Computed values

At the rev-vdW-DF2//r2SCAN+rVV10 level, the reaction Al* + 3 F* + THF(g) → Al vacancy + AlF3(THF)(g) at a top Al atom (originally bonded to 6 F) on sixfold-coordinated site on the α-AlF3 (01-12) surface (cell area 1.92 nm²) (remark: not checked against measurements) shows a net reaction energy per atom removed of 3.21 eV.
At the r2SCAN+rVV10 level, the etch step *Al + *OH + HF(g) + HF(g) → *Al-F + HF(g) + H2O(g) (HF turning OH into H2O, with a second HF as the proton's relay) on AlN(10-10), with one OH on each top Al and one H on each top N (0.93 nm² cell) (remark: the surface is metastable, as it has a lower form) shows a vacuum-aligned HOMO level of the starting slab of -6.95 eV, a slab conduction band minimum (CBM) including surface states, relative to vacuum, before reaction of -1.85 eV and a μ⊥(TS) − μ⊥(initial surface) per cell, positive toward the vacuum of -0.18 e Å.
At the LC-ωPBE-D3(BJ)/SMD//B3LYP-D4 level, the solution-phase reaction H2O2 + SiH2(OH)(GeH3) → H2O + SiH(OH)2(GeH3) (solvent: water) (1 M undissociated species in pure water, implicit solvent only) (remark: checked against only a few measurements) shows a Gibbs free energy change for the reaction at 25 °C of -438.1 kJ mol⁻¹.
At the r2SCAN on HSE06 geometries level, Hg on Hf's site in monoclinic HfO2 (P21/c) (charge -1, spin 1/2, about C1 symmetry, nucleus: O with 3 Hf at 2.05 to 2.14 Å, 2.67 Å from the atom with the most spin) shows a quadrupolar coupling constant χ of oxygen-17 of -0.45 MHz and a Voronoi spin population of the atom of 0.031 electrons.
At the r2SCAN molecular dynamics level, one impact of a neutral 25 eV Ar atom on rearranged form of amorphous Al2O3 with F (incident along the normal, on a line that passes 1.32 Å from F 0.7 Å above the top and 1.45 Å from Al 0.5 Å below the top, slab at 0 K, depths below the host's highest atom, negative above it) (remark: one trajectory, not a mean; a learned potential made the glass) shows an increase in potential energy at t = 194.5 fs of 9.47 eV.
According to RPBE//rev-vdW-DF2, SiH3N(CH3)2* → N(CH3)2* + SiH3* on tetragonal WSi2(112) (Si-terminated) with 9.6 CO/nm² preadsorbed (A = 1.24 nm²) (remark: the surface itself rearranges; the layer rearranges into a lower form than its reference; an adsorbed state may be short-lived; the layer has a lower arrangement that the search missed; counts from the reactant's rearranged layer; the top may be too high, as its layer is in a higher form than the reactant's; the search may have missed a lower arrangement of the layer; may include a further rebuilding of the surface; the layer is metastable; the reactant is unbound in this method, so this means little) has an intrinsic activation energy of the surface step, from the adsorbed reactant of 1.79 eV.
At the DFT-HSE06 level, near-interfacial O_i defect in an a-ZrO2/a-Al2O3 stack (z = 4.9 Å into a-Al2O3 (z = 0 at interface 1), bonding neighbors: q = +2, 2 Al + 1 O, and q = -2, 4 Al) (remark: one site in one model; a metastable level; includes a wider rearrangement of the stack; not converged with the cell's size; this method missed its lab check) shows an unrelaxed trap level (-1 → -2, initial-state geometry) above the valence band top of amorphous ZrO2 of 3.72 eV, a lattice relaxation energy following the vertical -1 → -2 transition of 2.04 eV, an unrelaxed trap level (-2 → -1, initial-state geometry) above the valence band top of amorphous ZrO2 of 0.26 eV, a lattice relaxation energy following the vertical -2 → -1 transition of 1.42 eV and a ΔQ between the relaxed geometries of charge states -1 and -2 of 3.1 amu^½ Å.
According to r2SCAN+rVV10, the band of the antisymmetric Si-N stretch of NH bonded to two Si (mixed with the bend of NH bonded to two Si; 9 modes per cell) on (0001) surface of β-Si3N4 bearing 6.0 NH2 and 6.0 NH per square nanometer (simulation cell of 1.5 nm²) has an average length of the stretching bonds of 1.709 Å and an interatomic force constant along the bond axis, from the Cartesian Hessian of 20.4 eV/Å².
At the PBEsol at r2SCAN's lattice level, Ga-site Zn neighboring Ga-site Si in zinc-blende gallium phosphide (charge 0, Cs symmetry, local vibrational mode: the 2nd highest of 3) shows a vibrational wavenumber in the harmonic approximation using a cell with 64 sites and a single k point of 443 1/cm.
According to RPBE on rescaled r2SCAN geometries, interstitial B (B_i) diffusion in pentatitanium trisilicide (P6_3/mcm, No. 193) (remark: not checked against measurements) has a migration energy Em along [001] excluding zero-point energy of 2.73 eV and a diffusion barrier along [001] with r2SCAN zero-point correction of 2.70 eV.
At the PBEsol ΔSCF on r2SCAN+rVV10 geometries level, an O atom (in C3H8O3V; bonded to H and V; donating an H bond to O) of the adsorbed product of the step O-VO(OiPr)2* + H2O → O-VO(OH)(OiPr)* + iPrOH (earlier: VO(OiPr)3 binds at O-H and loses OiPr as iPrOH) on α-cristobalite SiO2(101) with 4.9 single silanols per nm² (coverage 0.61 per nm²) (remark: not checked against measurements; the product may have lower forms) shows a core-level O 1s binding-energy shift (relative to O bonded to V in gaseous VO(OiPr)3) of 0.92 eV.
At the DFT-HSE06 level, a Zn-site vacancy neighboring In-site W in IGZO (P2/m, No. 10) (cation-ordered model, 6-fold O-coordinated In site, mean neighbour distance 2.19 Å, spin moment 0 μB at charge +1 and 1 μB at charge 0) shows a mass-weighted atomic displacement between the relaxed +1 and 0 charge states of 2.03 amu^½ Å and a largest atomic displacement between the +1 and 0 charge states of 0.15 Å.
At the ωB97M-V/SMD//B3LYP-D4 level, HF2⁻-mediated Si–Si scission of SiH3-SiH3 (a cluster representing silicon) in aqueous medium (associative pathway, 2 additional explicit waters, etchant concentration 1 mol/L) (remark: this method missed its lab check) shows an electronic energy of the reactant complex relative to the isolated reactants of -12.1 kJ mol⁻¹, an electronic energy ΔE of the first TS (formation of the silicon-fluorine bond) with the isolated reactants as zero of 17.7 kJ mol⁻¹, an electronic energy of intermediate 1 (adduct) referenced to the infinitely separated reactants of 14.8 kJ mol⁻¹, an E_elec rel. to isolated reactants (2nd intermediate, bond broken, new group on centre) of 49.6 kJ mol⁻¹, an electronic energy of the third transition state relative to the separated reactants (Si-F forms and 3 H transfers) of 52.1 kJ/mol and an Eel(product complex) − Eel(separated reactants) of -125.2 kJ mol⁻¹.
According to optB86b-vdW, monolayer AlSe (GaSe type) on monolayer SnS2, parallel-stacked, AbC AbbA (registry given bottom first, anions in caps, strained to a shared lattice constant a) (remark: not checked against measurements) has a valence band maximum with respect to the top-surface vacuum level of -5.972 eV and a conduction band edge Ec relative to the vacuum level on the upper side of -5.301 eV.
According to r2SCAN+rVV10 on rev-vdW-DF2 geometries, an ordered monolayer of the thiol C10H5F17S (R-SH → RS* + ½ H2, R = 1H,1H,2H,2H-perfluorodecyl) on pristine (111) facet of Rh (2.3 molecules/nm², 1 per cell) (remark: not checked against measurements) has a reaction energy per molecule relative to the uncoated surface and gas-phase molecules (negative = favorable) of -2.98 eV and a φ (uncoated substrate) of 5.24 eV.
According to DFT-r2SCAN, an O atom (bonded to 3 Zn; 3.26 Å from the defect) at interstitial H (charge +1; as a hydroxyl; nearest metals Zn at 2.3 Å, Zn at 2.4 Å, Ga at 2.6 Å, Zn at 2.7 Å and Zn at 3.1 Å) in amorphous Ga-Zn mixed oxide with a molar Ga-to-Zn ratio of 1:2 (remark: not checked against measurements; a learned potential made the glass; includes a lasting rearrangement of the glass; without the cell's charged background, about 0.2 eV higher per unit of positive charge; with the core hole its sign may differ) has an initial-state chemical shift of the O 1s binding energy from its mean in the defect-free film of -0.50 eV and a ΔEB(O 1s, initial state) with respect to the same site in the defect-free cell of 0.00 eV.
At the HISS level, Rh on Ti's site in tetragonal SrTiO3 (I4/mcm) (net spin 2 μB at charge +1 and 1 μB at charge 0) (remark: depends on the cell's size; may include a distortion of the host itself; such barriers missed their lab check, and real ones can be far lower) shows a Marcus electron-capture barrier, q = +1 of 1.01 eV and a Marcus-theory energy barrier to hole capture, initial charge 0 of 0.01 eV.
According to DFT-HSE06, interstitial C next to interstitial N in 4H-SiC (P63mc) (in its lowest form at each charge) (remark: not checked against measurements) has a ΔE^f (q = +1, EF = Ev, hydrostatic, ΔV/V0 = -1.5%) of 407 meV, a ΔE^f (q = +1, EF = Ev, hydrostatic, ΔV/V0 = +1.5%) of -393 meV, a formation enthalpy change of the defect in charge state +1 with -2% equibiaxial strain in the (001) plane, Fermi energy at the valence-band edge of 1524 meV, a formation enthalpy change of the defect in charge state +1 with +2% equibiaxial strain in the (001) plane, Fermi energy at the valence-band edge of -1265 meV, a strain-induced shift in formation energy for the lowest-energy defect orientation, uniaxial stress along [100], -1% strain, q = +1, EF = E_VBM of 56 meV and a strain-induced shift in formation energy for the lowest-energy defect orientation, uniaxial stress along [100], +1% strain, q = +1, EF = E_VBM of -383 meV.
At the PBE0-D3(BJ) on r2SCAN+rVV10 geometries level, the reaction Si-Si + HCl → Si-Cl + H-Si of one molecule with one Si-Si bond in hydrogenated amorphous Si network (H12Si108) in which 10% of the atoms are H (Si bonded to 4 Si is attacked and Si bonded to 4 Si leaves, its back bonds at 62°, 111° and 138° to the one 2.29 Å bond chosen for a low TS) (remark: not checked against measurements; a learned potential made the glass; some cells of the glass have a lower form) shows an energy of the pre-reaction complex relative to the gas-phase molecule and the bare glass of -0.25 eV.
At the TASK on r2SCAN geometries level, hexagonal SiC (4H, P6₃mc) with 1.3×10²¹ Be atoms/cm³ occupying 2.78% of the C positions (neutral dopant in a periodic supercell, quasi-cubic site with 4 Si neighbors, undoped r2SCAN lattice parameters, 3m site symmetry, without SOC) (remark: not checked against measurements; another form is close in energy, and other methods may prefer it) shows a total magnetization per dopant atom of 2 μB, a Be local moment of 0.43 μB and a magnetic moment on the atoms neighboring Be of 0.42 μB.
At the HSE06 + transition-state theory with r2SCAN prefactors level, interstitial H in amorphous Ga2O3 (180-atom sample no. 8) (remark: a learned potential made the glass; the activation energy is too high, to judge by measurements) shows a lg(D / cm² s⁻¹) at 100 °C, Fermi level at EC, with trapping at charge -1 of -17.8, a lg(D / cm² s⁻¹) at 200 °C, Fermi level at EC, with trapping at charge -1 of -14.3, a lg(D / cm² s⁻¹) at 300 °C, Fermi level at EC, with trapping at charge -1 of -12.1 and a lg(D / cm² s⁻¹) at 400 °C, Fermi level at EC, with trapping at charge -1 of -10.7.
According to HSE06 on r2SCAN geometries, an O atom (bonded to 1 In, 1 Ga and 1 Zn; 2.91 Å from the defect) at interstitial H (charge -1; as H on metal; nearest metals Ga at 1.6 Å, Ga at 2.0 Å, Ga at 2.9 Å, In at 3.0 Å and Zn at 3.3 Å) in amorphous phase of In-Ga-Zn-O with 1:3:6 cation stoichiometry (remark: such values missed their lab check; a learned potential made the glass; usually not the lowest form at this charge) has a ¹⁷O quadrupolar coupling constant C_Q of 4.98 MHz.
According to HSE06 on r2SCAN geometries, an In atom (with a share of the trapped electrons; neighbours O at 2.14, 2.20, 2.21 and 2.38 Å; nearest metal Zn at 2.81 Å; 1.89 Å from the defect) at an O vacancy with one H 2.2 Å away (charge -1; as H on metal; the missing O was bonded to 1 In and 3 Zn; the metals nearest to the vacant site are Zn at 1.6 Å, In at 1.9 Å, Zn at 2.1 Å, Zn at 2.2 Å and Zn at 3.2 Å) in amorphous In-Zn mixed oxide with a molar In-to-Zn ratio of 1:3 (remark: such values missed their lab check, which had only other elements; a learned potential made the glass; the structure isn't a minimum in HSE06; it may ionize in a larger cell; metals trap two of the electrons, and in HSE06 such forms are almost never as stable as charge +1) has a ¹¹⁵In quadrupole coupling C_Q (eQV_zz/h) of -255 MHz and an EFG asymmetry parameter η of 0.03.
According to harmonic transition-state theory on rev-vdW-DF2, the elementary step SiI2N(CH3)2* → N(CH3)2* + SiI2* over Mo/Si-terminated MoSi2(110) (tetragonal phase) (remark: this method missed its lab check on barriers; the barrier may be far too high, as the path may not begin at the reactant's lowest pose) has a log10 of the reverse reaction rate per site in s⁻¹ at unit coverages and 300 °C of 5.1.